low-density a-InGaZnO4 (ρ = 5.53 g/cm³), Ga atom (with a share of the trapped electrons; neighbours O at 1.87, 1.88 and 1.92 Å; nearest metal Ga at 2.40 Å; 4.55 Å from the defect) at an O vacancy holding one H (charge -1; as H on metal; the missing O was bonded to 1 In and 2 Ga; nearest metals Ga at 1.6 Å, In at 2.1 Å, Ga at 2.5 Å, Zn at 3.4 Å and In at 3.5 Å) by LAK ΔSCF on r2SCAN geometries (remark: not checked against measurements; a learned potential made the glass; metals trap two of the electrons, and in HSE06 such forms are almost never as stable as charge +1; includes a lasting rearrangement of the glass; without the cell's charged background, about 0.2 eV higher per unit of positive charge) => Ga 2p core-level binding energy shift relative to the Ga average in the defect-free film -0.38 eV